{"compound": "the gas-phase reaction LaH3 → LaH2 + H", "method": "PBE0-D3(BJ)", "interatomic distance from lanthanum to the hydrogen atom of the leaving ligand in the reactant [Å]": 2.088, "total WMBO to the leaving ligand": 0.90, "relaxed force constant of the bond that breaks [N/m]": 107, "Bader charge of the leaving ligand in the reactant [e]": -0.63, "electronic dissociation energy to frozen fragments [kJ mol⁻¹]": 287}